| formula | symmetry | case | method | remark | result |
|---|---|---|---|---|---|
| B₂H₆ on hydroxylated α-cristobalite SiO₂(101) with 4.9 Q3 silanols per nm² | - | coverage 0.61 per nm², intact | r²SCAN+rVV10 | this method missed its lab check | adsorption energy, negative when adsorption is favourable -0.29 eV |
| Si(100)-(2×1), with one H on each dimer atom | - | gain peak (mostly the rock of CH3 bonded to N; the higher in wavenumber of 2 such) in the infrared difference spectrum (after less before, reacting groups only, field normal to the surface, 20 cm-1 line width) of the step Si-H* + Hf(NEtMe)4 → Si-NEtMe* + HfH(NEtMe)3, 1.2 nm² cell | r²SCAN+rVV10 | not checked against measurements; this method's intensities are noisy on Si and Ge, and weak ones by twofold or more; the product may have lower forms | IR band strength gained per cell, quoted for a single line with the same peak height 4.4 km/mol |
| Mg₃TiNi₂ | #227 | r2SCAN structure | DFT-r2SCAN | - | average carrier speed at the Fermi level 3.33 ×10⁵ m/s |
| cassiterite (stannic oxide) | - | tin vacancy defect (Vac_{Sn}), charge -4, atom: O with 2 Sn at 1.92 to 1.95 Å, 2.2 Å from the defect | PBEsol ΔSCF on r²SCAN geometries | such values missed their lab check | ΔBE(O 1s) vs. defect-free bulk -2.77 eV |
| amorphous InGaZnO₄ generated with a cooling rate of 3 K/ps | - | In atom (bonded to 6 O at 2.12 to 2.26 Å), defect-free, quenched sample 1 | r²SCAN with semicore states | such values missed their lab check, which had only other elements; a learned potential made the glass | ¹¹⁵In quadrupolar coupling constant C_Q -145 MHz |
| hydrogenated amorphous silicon carbide (SiC:H) with 42% H (modelled as Si40C44H60) | - | reaction Si-C + H2O → Si-OH + H-C of one molecule with one Si-C bond, at one 1.92 Å bond picked for a low transition state, with the attacked Si bonded to 1 H and 3 C, and the leaving C to 4 Si at angles of 82°, 110° and 130° to the bond | rev-vdW-DF2 on r²SCAN+rVV10 geometries | barely checked against measurements; the glass is a bond-switching model; probably about 0.2 eV too low, to judge by coupled cluster on molecules | barrier height ΔE‡ relative to the infinitely separated molecule and glass 1.10 eV; activation energy relative to the molecule's lowest-energy state next to the bond 0.97 eV |
| gas-phase reaction SiPh(NMe2)3 → Si(NMe2)3 + Ph | - | - | a collision-limit estimate on ωB97M-V//PBE0-D3(BJ) | not checked against measurements | log10 of an upper bound on the high-pressure rate constant in s⁻¹ at 200 °C -28.2; log10 of an upper bound on the high-pressure rate constant in s⁻¹ at 300 °C -19.7; log10 of an upper bound on the high-pressure rate constant in s⁻¹ at 400 °C -13.7 |
| post-reaction complex for the gas-phase ligand metathesis MoCl₄ + Al(CH₃)₃ → Mo(CH₃)Cl₃ + Al(CH₃)₂Cl | - | triplet | ωB97M-V//ωB97X-D3(BJ) | not checked against measurements | ΔH(298 K) relative to separated reactants -152.1 kJ mol⁻¹ |
| amorphous In-Zn-O with In:Zn = 1:1 | - | Zn atom (neighbours O at 1.93, 1.96, 2.05 and 2.06 Å; H at 1.87 Å; nearest metal Zn at 2.77 Å; 1.87 Å from the defect) at interstitial H (charge 0; as H on metal; nearest metals Zn at 1.6 Å, Zn at 1.9 Å, In at 2.4 Å, Zn at 3.1 Å and Zn at 3.2 Å) | DFT-r2SCAN | a learned potential made the glass; the structure isn't a minimum in HSE06; this form is never the stable one in HSE06 | Ns↑ − Ns↓ in the atom's PAW sphere -0.006 electrons; p spin population ρp inside the atom's PAW sphere -0.005 electrons; on-site d spin population (PAW sphere) 0.045 electrons |
| the gas-phase dissociative ionization e⁻ + CF2CFCF2 → CF2=C=CF2 + F⁺ + 2 e⁻ | - | parent molecule: pentafluoroallyl radical | ωB97M-V//ωB97X-D3(BJ) | not checked against measurements | thermodynamic energy threshold E_thr at 0 K 20.17 eV |
| N vacancy near the Si₃N₄/polar-GaN interfaces | - | 3.7 Å into the amorphous Si3N4 from interface 1, the Ga face, (0001), of GaN against Si3N4, at a site bonded to 3 Si | DFT-HSE06 | one site in one model; shallow levels aren't counted; the defect moves or rebonds away from this site; includes a wider rearrangement of the stack | energetically favoured charge state with EF at the top of the GaN valence band 1 e; equilibrium charge state with EF at the conduction band edge of GaN -1 e |
| non-crystalline Si₃N₄ with 4.3 surface NH₂ and 4.3 surface NH per square nanometer | - | bis(2,4-dimethylpentadienyl)ruthenium adsorbed, 1.16 nm² cell | optB88-vdW//r²SCAN+rVV10 | not checked against measurements; one patch of a glass that a learned potential made; the slab has a lower form | E_ads of the molecule (negative = bound) -1.03 eV |